First-principles data

BEEF-vdW gives a neutral O vacancy in Ca3CoMnO6 [R-3c] (44-atom cell) a net spin moment of the cell of 24 μB and a largest spin moment on one atom of 3.179 μB.